First-principles data

formula & space group & case & theory & energy above the lower-energy structure in the trial report (BEEF-vdW) [meV atom⁻¹] \\
\hline
rubidium manganese aluminum oxide (RbMn$_{3}$AlO$_{8}$) & No. 166 & compare: structure & BEEF-vdW against the same structure & -3 \\
AlGeSbO$_{6}$ & No. 149 & compare: structure & BEEF-vdW against the same structure & 56 \\
lanthanum platinum germanide (LaPtGe) & No. 187 & compare: structure & BEEF-vdW against the same structure & 7 \\